Within DFT-PBEsol, Zn$_{2}$BeSSe$_{2}$ (space group No. 156) is found to have a m$_{e}$* of 0.16 m₀. Hf3TiO8 (space group P4/mmm) was studied in optB86b-vdW+U, where its m$_{e}$* equals 1.94 m₀. antifluorite K$_{2}$Se (space group No. 225) (+3% biaxial strain in the (001) plane) was studied in DFT (LDA), where its m$_{e}$* equals 0.30 m₀. Rb2S3 (space group Cmc21) was studied in PBE+D3(BJ), where its m$_{e}$* equals 0.61 m₀. Within DFT-PBE, Si6GeC5 (space group P31m) (+2% biaxial strain in the (0001) plane) is found to have a m$_{e}$* of 0.33 m₀. Within PBE+D3(BJ), SnCdCa$_{2}$F$_{8}$ (space group No. 99) is found to have a m$_{e}$* of 0.80 m₀. AuCNS (space group P63mc) was studied in DFT (LDA), where its m$_{e}$* equals 0.47 m₀. ordered Cd$_{0.5}$Zn$_{0.5}$Te (space group No. 156) (-0.75% biaxial strain in the (0001) plane) was studied in PBE+D3(BJ), where its m$_{e}$* equals 0.08 m₀. wurtzite MgO (at 4.5 GPa) was studied in PW91, where its m$_{e}$* equals 0.36 m₀. Within AM05, In₂GaAlP₄ (space group I4̄) (remark: doubtful) is found to have a m$_{e}$* of 0.17 m₀. In$_{3}$PAs$_{2}$ (space group No. 119) was studied in mBJ, where its m$_{e}$* equals 0.05 m₀. Within DFT-r2SCAN, ordered Hg$_{0.125}$Zn$_{0.875}$Te (space group No. 6) (+3% biaxial strain in the (010) plane) is found to have a m$_{e}$* of 0.09 m₀. matlockite-type BaFI (space group P4/nmm) was studied in PBE+D3(BJ), where its m$_{e}$* equals 0.44 m₀. ordered Hf$_{0.25}$Ti$_{0.75}$O$_{2}$ (space group No. 21) (at 4 GPa) was studied in DFT-PBEsol, where its m$_{e}$* equals 0.63 m₀. Ge2STe (space group Cm) was studied in DFT-PBEsol, where its m$_{e}$* equals 0.15 m₀. WHfCo$_{2}$O$_{8}$ (space group No. 38) was studied in DFT-PBE (remark: not the ground state; doubtful: the gap is so narrow that the bands may be inverted), where its m$_{e}$* equals 1.67 m₀. Within DFT-PBE, SnSrS$_{3}$ (space group No. 62) is found to have a m$_{e}$* of 0.66 m₀. Within DFT-PBE, Ta$_{3}$AgO$_{8}$ (space group No. 59) is found to have a m$_{e}$* of 1.12 m₀. Within DFT-PBE, NbAlO$_{4}$ (space group No. 115) (remark: doubtful) is found to have a m$_{e}$* of 0.72 m₀. H$_{2}$CdGeO$_{4}$ (space group No. 6) was studied in mBJ, where its m$_{e}$* equals 0.37 m₀. Within DFT-PBEsol, ordered Cd$_{0.75}$Zn$_{0.25}$Se (space group No. 156) (+1.5% uniaxial strain along [11-20]) is found to have a m$_{e}$* of 0.06 m₀. Within DFT-PBEsol, layered perovskite MgRb$_{2}$F$_{4}$ is found to have a m$_{e}$* of 0.48 m₀. SnAl$_{2}$Ga$_{2}$O$_{8}$ (space group No. 12) (+1% biaxial strain in the (001) plane) was studied in DFT-PBEsol, where its m$_{e}$* equals 0.31 m₀. Within DFT-r2SCAN, Hf$_{2}$GeSiO$_{8}$ (space group No. 82) is found to have a m$_{e}$* of 1.40 m₀.